First-principles data

crystal & system & functional & formed Si-N bond length in the final state (FS) [angstrom] \\
\hline
TiN(111), with a full layer of NH in the places of the next N & reaction N-H* + SiH(NMe2)3 → N-SiH(NMe2)2* + HNMe2 (first ligand exchange), 0.93 nm² cell & r2SCAN+rVV10 & 1.71 \\